Sn on Zn's site with added H near the interface of amorphous Al2O3 on ZnO(11-20), 2.3 Å deep in ZnO, measured from interface 1 by r2SCAN (remark: one site in one model; not checked against measurements) → E_bind(H) referenced to H interstitial 5.5 Å deep in ZnO, EF at valence-band maximum of ZnO, positive for binding 0.17 eV, energy to release H into an interstitial site 5.5 Å into ZnO, Fermi level mid-gap in ZnO 0.17 eV, binding energy (positive if bound) relative to interstitial H 5.5 Å into the ZnO, Fermi level at the CBM of ZnO 0.17 eV